DFT results

Compound & Symmetry & System & Method & Volume [Å³/atom] \\
\hline
InCu$_7$O$_4$ & C2/m & - & PBEsol & 13.9 \\
KTiSe$_2$ & R3m & -4.5% isotropic strain within the (0001) plane & PBEsol & 21.6 \\
CuBiO$_2$ & P4mm & at 2 GPa & PBE & 14.7 \\
GeAs$_2$S$_2$Te$_2$ & Cm & at 6 GPa & LDA & 21.4 \\
Sr$_2$Fe$_2$Zn$_5$F$_{18}$ & P-1 & - & PBE+U & 13.3 \\
CuSn2CdO4 & Pm & - & PBE & 18.7 \\
ordered CdS$_{0.25}$Se$_{0.5}$Te$_{0.25}$ & P3m1 & +1.5% isotropic strain within the (0001) plane & Stillinger-Weber (force field) & 29.0 \\
BiMnS3 & C2/m & - & rev-vdW-DF2 & 21.6 \\